Calculations on the Vac$_{\mathrm{Ir}}^{0}$ defect (14-fold site) in Mg$_{2}$Ta$_{2}$Ir$_{3}$ (R$\bar{3}$m) (28-atom cell) with r²SCAN yield a mean outward relaxation of the nearest neighbours around the defect of -0.034 Å and a maximum host-atom displacement of 0.068 Å.
With r²SCAN, we obtain for the Mg$_{\mathrm{Hf}}^{0}$ defect in MgHf$_{2}$Pd$_{9}$ (P4/mmm) (24-atom cell) a mean outward relaxation of the nearest neighbours around the defect of 0.006 Å and a maximum host-atom displacement of 0.058 Å.
With r²SCAN, we obtain for the Vac$_{\mathrm{O}}^{0}$ defect (next to 2 Mg and 4 Ni) in Mg$_{5}$CuNi$_{2}$O$_{8}$ (P4/mmm) (32-atom cell) a mean outward relaxation of the nearest neighbours around the defect of 0.009 Å and a maximum host-atom displacement of 0.095 Å.
Calculations on the Mg$_{\mathrm{Sc}}^{0}$ defect in MgScZr$_{2}$ (Pmm2) (32-atom cell) with r²SCAN yield a mean outward relaxation of the nearest neighbours around the defect of -0.008 Å and a maximum host-atom displacement of 0.076 Å.
Calculations on the Vac$_{\mathrm{Sc}}^{0}$ defect (site 1 of 7) in Sc$_{14}$HfTi (Amm2) (32-atom cell) with r²SCAN yield a mean outward relaxation of the nearest neighbours around the defect of 0.008 Å and a maximum host-atom displacement of 0.110 Å.
Calculations on the Vac$_{\mathrm{Tl}}^{0}$ defect (10-fold site) in Sr$_{5}$Tl$_{3}$ (Fmmm) (32-atom cell) with r²SCAN yield a mean outward relaxation of the nearest neighbours around the defect of 0.111 Å and a maximum host-atom displacement of 0.127 Å.
Calculations on the Al$_{\mathrm{Ga}}^{0}$ defect in Ti$_{2}$Mn$_{2}$Rh$_{2}$GaAl (P$\bar{4}$m2) (32-atom cell) with r²SCAN (remark: doubtful) yield a mean outward relaxation of the nearest neighbours around the defect of -0.008 Å and a maximum host-atom displacement of 0.049 Å.
With r²SCAN, we obtain for the Vac$_{\mathrm{As}}^{0}$ defect (5-fold site) in CsMgInAs$_{2}$ (C2/m) (30-atom cell) a mean outward relaxation of the nearest neighbours around the defect of -0.062 Å and a maximum host-atom displacement of 0.402 Å.
Calculations on the Vac$_{\mathrm{Ti}}^{0}$ defect (site 1 of 2) in HfZr$_{2}$Ti$_{2}$N$_{5}$ (I4mm) (50-atom cell) with r²SCAN yield a mean outward relaxation of the nearest neighbours around the defect of 0.130 Å and a maximum host-atom displacement of 0.147 Å.
With r²SCAN, we obtain for a neutral Sr vacancy (site 2 of 2) in Sr2AuAl (R3m) (52-atom cell) a mean outward relaxation of the nearest neighbours around the defect of -0.029 Å and a maximum host-atom displacement of 0.119 Å.
With r²SCAN, we obtain for the Pt$_{\mathrm{Ag}}^{0}$ defect in Pt$_{2}$AgS$_{3}$ (P$\bar{3}$m1) (36-atom cell) a mean outward relaxation of the nearest neighbours around the defect of -0.135 Å and a maximum host-atom displacement of 0.190 Å.
Calculations on the Vac$_{\mathrm{Ag}}^{0}$ defect (site 1 of 2) in Ag$_{2}$SnAsSe$_{4}$ (P1) (32-atom cell) with r²SCAN yield a mean outward relaxation of the nearest neighbours around the defect of 0.021 Å and a maximum host-atom displacement of 0.606 Å.